Computed values

Compound, Space group, Case, Method, Remark, Result
Ru(0001) surface with a monolayer of hydrogen adsorbed at fcc hollow sites, -, "C atom (in C9H24NO3Si, which has no bond to the surface; bonded to 2 H, N and C) of reacted (3-aminopropyl)triethoxysilane (turned into C9H24NO3Si (with H from the slab, with no bond to the surface)), adsorption density 0.63 nm⁻²", RPBE ΔSCF on r²SCAN+rVV10 geometries, not checked against measurements; other products may be lower; the hole is probably overscreened in this small cell, "core-level C 1s binding-energy shift (relative to C bonded to 2 H, N and C in gaseous APTES, after adding the adsorbate-free surface's work function) 1.35 eV"
a free-standing (010) film of 6 cation layers cut from polar orthorhombic (Pca21) Hf0.5Zr0.5O2, -, "polar axis c, Hf and Zr in alternate planes, at +1.5% biaxial strain, bare", r²SCAN+rVV10, not checked against measurements; it may have no barrier to the lower form; only metastable, "surface energy γ (mean of both faces, relative to the equally strained crystal) 2.11 J m⁻²; relative energy (unstrained monoclinic P21/c bulk taken as zero) 659.2 meV per cation; ΔE above the lowest-energy configuration found for the same film 4 meV per cation; unsigned vacuum potential jump ΔV_vac between opposite faces 0.00 eV"
reaction Ti(N(CH3)2)4(g) + 3/2 [AlCl3]2(g) + 5/2 H2(g) → Al3Ti(s) + 4 CH3NCH2(g) + 9 HCl(g), -, -, optB88-vdW//rev-vdW-DF2, "this method missed its lab check, putting depositions too far uphill", "electronic energy of reaction 16.92 eV; free energy of reaction, ΔGr, at 200 °C and a partial pressure of 1 bar for each gas 10.72 eV; free energy of reaction, ΔGr, at 300 °C and a partial pressure of 1 bar for each gas 9.58 eV; free energy of reaction, ΔGr, at 400 °C and a partial pressure of 1 bar for each gas 8.44 eV"
anatase TiO2 supercell of 16 formula units with 2 Sc and 1 Mo substituting for Ti, -, "minimum-energy configuration among those examined, no residual stress, sp. gr. P-4m2, anatase parent-cell axes (a ≤ b)", r²SCAN+rVV10, this method missed its lab check; the soft mode is very sensitive to the pseudopotentials, soft-mode frequency along the a axis 45 cm⁻¹; soft-mode frequency along the b axis 45 cm⁻¹; soft-mode frequency along the c axis 330 cm⁻¹; fractional soft-mode contribution to ε_ion along a 0.40; ratio of the soft-mode dielectric strength to the ionic permittivity along b 0.40; soft-mode fraction of the ionic dielectric constant along c 0.56
ionizing collision of an electron with a free AlCl3 molecule producing AlCl2 + Cl⁺ + 2e, -, -, B2GP-PLYP-D3(BJ)//ωB97X-D3(BJ), not checked against measurements, reaction threshold energy from thermochemistry at 0 K 17.77 eV
α-Al2O3, R-3c, "Fe on Al's site, charge +1, spin 1, about C1 symmetry, nucleus: Fe with 6 O at 1.84 to 1.92 Å, part of the defect and with the most spin", r²SCAN on HSE06 geometries, "transition-metal guests' couplings missed their lab check; the orbital term is left out, and may be large", isotropic ⁵⁷Fe hyperfine coupling constant A_iso -12.4 MHz; iron-57 axial hyperfine constant (A∥ − A_iso)/2 11.2 MHz
pararammelsbergite (NiAs2), -, "r2SCAN-relaxed structure, a < b < c", LAK, -, average carrier speed at the Fermi level 3.85 ×10⁵ m/s
oxygen vacancy in a stack of a-HfO2 between two Ti3AlC(001) electrodes, -, "amorphous HfO2 region, 6.1 Å away from the last atomic plane of the electrode at interface 1, bonded to 3×Hf, 7.2×10¹³ cm⁻²", LAK, one site in one model; not checked against measurements, "defect formation energy, EF set by the metal electrode, μ from the total energy of the O2 molecule 6.44 eV; reaction energy for O scavenging from this site by the electrode, interstitial incorporation in its interior (negative = exothermic) 2.37 eV; O scavenging energy, site to pre-existing electrode C vacancy (negative if favorable) 0.98 eV; energy change on moving this site's O atom to the closer interface (negative if energetically favorable) 1.73 eV"
wurtzite-type CoO(0001) surface with a bridging OH coverage of 5.7 nm⁻² (model of the native oxide of Co), -, "tetrakis(dimethylamido)hafnium adsorbed on a full inhibitor layer of aniline (bound by aniline + OH* → C6H6N* + H2O; 3.6 per nm²), less one molecule per cell,, at a gas pressure of 10 Pa, in a 1.40 nm² simulation cell", transition-state theory on HSE06-D3(BJ)//r²SCAN+rVV10, not checked against measurements; with estimated vibrations, "common logarithm of the fraction of sites occupied by the intact molecule at equilibrium at 250 °C, disregarding reactions -5.5"
an O vacancy near the interface of amorphous ZrO2 on amorphous SiO2, -, "5.6 Å into the amorphous ZrO2 from interface 1, at a site bonded to 3 Zr", HSE06 hybrid DFT, one site in one model; the glass itself may hold the carrier; this method missed its lab check; includes rebonding, "vertical CTL (+1 → 0) referenced to the VBM of a-ZrO2 5.20 eV; ionic relaxation energy in charge state 0 after a vertical transition from charge state +1 0.73 eV; vertical CTL (0 → +1) referenced to the VBM of a-ZrO2 3.42 eV; ionic relaxation energy in charge state +1 after a vertical transition from charge state 0 1.05 eV; offset ΔQ of the potential energy minima in the configuration coordinate diagram, +1/0 13.2 amu^½ Å"
monoclinic P21/c phase of HfO2 with 1.56% uncompensated vacancies on the O sublattice, -, "epitaxially matched to polar-phase (111) at 0% in-plane biaxial strain, oriented to minimize its own energy, Hf32O63 cell", r2SCAN meta-GGA, not checked against measurements; the monoclinic phase is strongly distorted, "mean strain-clamped static permittivity, electronic plus ionic 24.7; low-frequency clamped dielectric constant normal to the film, long axis at about 55° and twofold axis at about 55° to the normal, normal within its acute angle 20.3; one third of the trace of the optical dielectric tensor 4.68; smallest principal component of the clamped static dielectric tensor 15.3; intermediate principal static dielectric constant at constant strain 22.6; highest principal static relative permittivity at constant strain 36.2"
diamond-cubic Ge, #227, "substitutional Si next to substitutional P, at the experimental lattice parameters, charge state +1", r2SCAN meta-GGA, -, average Bader charge of 3 Ge atoms 3.0 Å from the defect center (lower-valued of 2 types at that distance) -0.07 e; average Bader charge of 3 Ge atoms 3.0 Å from the defect center (higher-valued of 2 types at that distance) 0.15 e; average Bader charge of 8 Ge atoms 4.2 Å from the defect center 0.00 e; average Bader charge of 3 Ge atoms 5.0 Å from the defect center 0.00 e
MoI dissociation step (MoI(a) → Mo(a) + I(a)) on Mo(110) with an existing silicon adlayer of 14.3 atoms/nm², -, lateral cell area: 1.12 nm², r²SCAN+rVV10//rev-vdW-DF2, "the same calculation in rev-vdW-DF2 missed its lab check on clean surfaces' barriers; the surface itself rearranges; an adsorbed state may be short-lived; the layer rearranges into a higher form than its reference, and a lower one may exist", "intrinsic activation energy of the surface step, from the adsorbed reactant 0.26 eV"
first intermediate in the aqueous oxidation of the Ge-Si bond of GeHF2-SiH3 (a cluster model of SiGe) by HO2⁻, -, "3 further explicit waters, etchant at 1 mol/L, multistep oxidation; at this point: adduct", ωB97M-V/SMD//B3LYP-D4, -, Ge–Si(leaving group) Wiberg bond index 0.94; IAO charge on the central Ge atom 1.07 e; IAO partial charge of the leaving silicon atom 0.40 e; bond order (Wiberg) of the new Ge–O linkage 0.64
tetragonal (P42/nmc) Hf0.5Zr0.5O2 with Fe on 12.5% of the cation sites and compensating vacancies on 3.12% of the O sites, -, "stress-free, one quasi-random Hf14Zr14Fe4O62 cell", r²SCAN+rVV10, "the tetragonal cell is distorted, and is tetragonal only on average", CN_eff(Fe) 4.3; mean bond length of iron atoms 1.939 angstrom; CN_eff(Hf) 6.6; mean bond length of hafnium atoms 2.126 angstrom; CN_eff(Zr) 6.8; mean bond length of zirconium atoms 2.153 angstrom
aqueous half-reaction [Fe(CN)4(H2O)2]⁻ + e⁻ ⇌ [Fe(CN)4(H2O)2]²⁻, -, "ligand, in any protonation state: cyanide", ωB97M-V/C-PCM//B3LYP-D4 with no outer waters and a literature proton hydration energy, the same calculation in ωB97M-V/SMD missed its lab check; a species may have a lower form, standard redox potential (vs. SHE) 0.48 V
the gas-phase reaction AlCl3(PMe3) → AlCl3 + PMe3, -, -, PBE0-D3(BJ), this method missed its lab check, bond dissociation enthalpy at 298 K 163.9 kJ mol⁻¹; ΔS of reaction at T = 298 K and p = 1 bar 157 J/(mol K)
"wz-AlN:Zn,Ti with 8.33% Zn and 8.33% Ti as percentages of all cation sites", -, "stress-free, one Al40Zn4Ti4N48 SQS, homogeneous ferroelectric reversal along the path through the layered-hexagonal nonpolar reference", DFT-LDA, the same calculation in r2SCAN+rVV10 missed its lab check; real films switch at far lower fields, "intrinsic coercive field from the maximum slope of the switching path, forward 21.0 MV/cm; theoretical intrinsic coercivity from the steepest slope of the polarization-reversal path, backward 20.0 MV/cm"
bare C54-TiSi2(001), -, "C atom (bonded to H, 2 C and Co, and to Ti of the surface; C-C 1.45 Å, C-Co 2.00 Å, C-surface Ti 2.45 Å) of intact adsorbed CoCp2, coverage 0.64 per nm²", r²SCAN ΔSCF on r²SCAN+rVV10 geometries, "its lab check passed, but had no case like this; the thin slab distorts; the surface is metastable, as it has a lower form; partly dissociated, with a bond stretched by over 18%", BE(C 1s) relative to the Fermi edge with single-line experimental calibration 284.29 eV
amorphous In-Ga-Zn-O (In:Ga:Zn = 3:1:2), -, "O atom (bonded to 2 In, 1 Ga and 1 Zn; 3.09 Å from the defect) at interstitial H (charge -1; as H on metal; nearest metals Ga at 1.8 Å, In at 1.8 Å, Zn at 2.9 Å, In at 3.0 Å and In at 3.3 Å)", r2SCAN meta-GGA, such values missed their lab check; a learned potential made the glass; usually not the lowest form at this charge, nuclear quadrupole coupling constant C_Q of ¹⁷O -1.52 MHz; electric-field-gradient (EFG) asymmetry η 0.84
wurtzite AlN with 8.33% Gd on the cation sublattice, -, "film orientation (0001), -2% biaxial strain, Al44Gd4N48 simulation cell, one quasi-random structure", r2SCAN meta-GGA, the same calculation in r2SCAN+rVV10 missed its lab check, "ε∞ perpendicular to c 4.48; ε∞,∥ 4.68"
amorphous HfO2 with 6.7 OH/nm², -, "reaction O-H* + SiMe3(OMe) → O-SiMe3* + MeOH (SiMe3(OMe) = methoxytrimethylsilane), at a gas pressure of 10 Pa, in a 1.19 nm² simulation cell", transition-state theory on ωB97M-V//r²SCAN+rVV10, not checked against measurements; one patch of a glass that a learned potential made, "Arrhenius desorption energy E_des of the gaseous product, T = 250 °C 0.70 eV; log10 of the rate coefficient for desorption of the gaseous product in s⁻¹ at 250 °C 11.6"
gas-phase ligand exchange Cu(Me-amd) + AlCl3 → CuCl + Al(Me-amd)Cl2, -, "Me-amd: N,N'-dimethylacetamidinate", PW6B95-D3(BJ)//ωB97X-D3(BJ), not checked against measurements, ΔH_rxn at 298 K -146.0 kJ mol⁻¹
bare TiN(100), -, "reaction Ru(EtCp)(dmpd) → Ru(EtCp)* + dmpd* (Ru(EtCp)(dmpd) = (2,4-dimethylpentadienyl)(ethylcyclopentadienyl)ruthenium) at a full inhibitor layer of aniline (bound by aniline → C6H6N* + ½ H2; 4.5 per nm²), less one molecule per cell,, 1.78 nm² cell", r²SCAN+rVV10, "not checked against measurements; a structure isn't fully relaxed; from a constrained structure, not a true saddle; its electronic state is in doubt; the inhibitors move aside, over an unknown barrier", energy barrier with respect to the adsorbed state 4.33 eV
the reaction AlH2(Me-amd)* → AlH(Me-amd)* + H* on Al-terminated RuAl(100), -, "Me-amd: N,N'-dimethylacetamidinate", optB88-vdW//rev-vdW-DF2, this method puts whole depositions too far uphill, energy of reaction with all species adsorbed separately 0.52 eV
reaction Nb(OH)4(g) → Nb(OH)3(g) + OH(g), -, -, ωB97M-V//ωB97X-D3(BJ), not checked against measurements; a ground state's spin is unsure, bond dissociation energy at 0 K 4.39 eV
orthorhombic YNi4Si, #65, "(011) surface on top, [100] current flow, single-crystal, purely diffuse surfaces, a the shorter of the a and b axes", r²SCAN + a Boltzmann size-effect model, not checked against measurements; its bulk resistivity comes from a calculation that missed its lab check, "film resistivity ρ at t = 5 nm, T = 295 K 36.3 μΩ·cm; film resistivity ρ at t = 10 nm, T = 295 K 27.7 μΩ·cm; film resistivity ρ at t = 20 nm, T = 295 K 23.2 μΩ·cm"
Cu in place of one Ni atom 1.7 Å below the ferromagnetic Ni(100) surface, -, -, rev-vdW-DF2, this method missed its lab check on pure metals, "energy to replace one nickel atom with copper, using solid copper and ferromagnetic solid nickel as reservoirs 0.21 eV; segregation energy ΔE_seg referenced to a like site 5.2 Å beneath the surface (negative values favour this site) 0.07 eV"
interstitial O in amorphous In-Zn oxide (In:Zn = 1:3), -, "at a site where it rests at charge 0 as a peroxide ion, with O bonded to Zn at 1.94 Å, Zn at 2.08 Å, Zn at 2.15 Å, and O bonded to Zn at 1.99 Å, Zn at 2.14 Å, Zn at 2.29 Å, Fermi level at the conduction band minimum, against ½O2", r2SCAN meta-GGA, "a learned potential made the glass; not checked against measurements, and a related check on crystals missed; one site in one model", "E_form, charge state 0 0.64 eV"
amorphous In-Ga-Zn-O (In:Ga:Zn = 5:1:6), -, "O atom (bonded to 1 In, 1 Ga and 1 Zn; 2.83 Å from the defect) at an O vacancy holding one H (charge +1; as H on metal; the missing O was bonded to 1 In, 1 Ga and 2 Zn; nearest metals Ga at 1.8 Å, Zn at 2.0 Å, In at 2.1 Å, Zn at 2.7 Å and Zn at 3.0 Å)", LAK on r²SCAN geometries, such values missed their lab check; a learned potential made the glass, nuclear quadrupole coupling constant C_Q of ¹⁷O 4.55 MHz
amorphous In-Ga-Zn oxide (In:Ga:Zn = 2:1:3), -, "In atom (bonded to 6 O; 3.96 Å from the defect) at interstitial H (charge -1; as H on metal; nearest metals Zn at 1.6 Å, Zn at 1.7 Å, In at 2.9 Å, In at 3.1 Å and Zn at 3.3 Å)", LAK on r²SCAN geometries, "such values missed their lab check, which had only other elements; a learned potential made the glass; usually not the lowest form at this charge", ¹¹⁵In NMR quadrupolar coupling parameter C_Q 283 MHz
Si(001)–Si4O5N2 interface, -, Si atom (bonded to 3 Si at 2.38 to 2.40 Å; 3.7 Å from the defect's centre; 3.2 Å into the Si from the interface) at a Si vacancy (charge -2; 0.6 Å into the Si from the interface) in a stack, PBEsol ΔSCF on HSE06 geometries, atoms' shifts narrowly missed their lab check; one small model of the interface; atoms move off their sites; the frozen core made Si's shifts 12% too large in test molecules; not converged with the cell's size, silicon 2p core-electron binding energy relative to its average inside the Si with the defect absent -0.97 eV; ΔE_init(Si 2p) relative to the mean binding energy inside the defect-free Si -0.86 eV